Computed values

HSE06+D3(BJ) gives Cs5AgSeS2 [Cm] (remark: doubtful: it includes the strain energy of another functional's geometry) a ΔE_mix vs. P31m Cs5AgSe3 and P31m Cs5AgS3 of -1.560 meV atom⁻¹.